We ran MS1 on TiAu4 [I4/m] and found that its computed band gap is 0.0 eV.
We ran r2SCAN on MgNbFeAl [F-43m] (remark: without LO-TO splitting) and found that its ω_max(Γ) is 393 1/cm.